Formula & Case & Method & Remark & Result \\
\hline
cubic MgO (100) slab model (rock salt, Fm-3m, 7 cation layers, no substrate) & unpassivated slab, 3×3 in-plane supercell, 1 Zn in place of Mg per 79 Å², dopants in the second cation plane & r²SCAN+rVV10 & not checked against measurements; the k-mesh can miss a band edge & vacuum level on the side nearer the dopants minus the valence band edge energy 5.33 eV; ionisation energy of the far face 5.32 eV; surface electron affinity on the side of the slab closer to the dopants 1.24 eV; EA (far face) 1.23 eV; calculated VBM–CBM gap (counting any surface states) 4.1 eV \\
second transition state (TS2) on the pathway in which H$_{2}$PO$_{4}$⁻ attacks Si(OSiH$_{3}$)(OH)F-OSiH$_{3}$ (a cluster representing SiO$_{2}$) in water and breaks its Si–O bond & 3 further explicit waters, etchant at 1 mol/L, associative path; at this point: Si-O breaks and H transfer & ωB97M-V/SMD//B3LYP-D4 & - & Wiberg index of the scissile Si–O bond to the leaving group 0.39; IAO-derived charge of the silicon center 1.92 e; q$_{IAO}$(leaving O) -0.89 e \\
F-Si(100)(2×1) with one Si-F bond on each dimer atom & one impact of a neutral 25 eV Xe atom, perpendicular incidence, target point 0.1 Å from the highest Si, line 0.59 Å from F lying 1.5 Å above the top and 0.10 Å from Si lying at the top, substrate at 0 K & r²SCAN molecular dynamics & one trajectory, not a mean & maximum depth d$_{max}$ of Xe below the topmost host atom (negative above it) 0.42 angstrom; closest approach d$_{min}$ of the incident particle to any F atom 1.98 angstrom; closest approach d$_{min}$ of the incident particle to any Si atom 2.25 angstrom; maximum E$_{recoil}$ over all Si atoms of the slab 3.08 eV; maximum E$_{recoil}$ over all F atoms of the slab 8.25 eV \\
hydroxylated anatase TiO$_{2}$(001) with 4.7×10¹⁴ cm⁻² terminal OH groups & reaction O-Ti(OEt)3* + H2O → O-Ti(OH)(OEt)2* + EtOH (co-reactant's ligand exchange; following O-H* + Ti(OEt)4 → O-Ti(OEt)3* + EtOH; the grafted Ti is bonded to one O and one OH of the surface), lateral cell area of 1.28 nm² & rev-vdW-DF2//r²SCAN+rVV10 & not checked against measurements & binding energy before reaction (negative if bound) -0.46 eV; energy of the separated products relative to the separated reactants 0.28 eV; ΔE$_{rxn}$ from the separated reactants to the adsorbed products, prior to desorption -0.52 eV; desorption energy of the volatile product 0.80 eV \\